Simulation summary

the reaction Al(N(CH3)2)(Cp)* → Al(N(CH3)2)* + (Cp)* on Al/Cu-terminated η2-CuAl(001) (axes b < c < a) by rev-vdW-DF2 (remark: this method missed its lab check) → reaction barrier measured from the adsorbed reactant 0.49 eV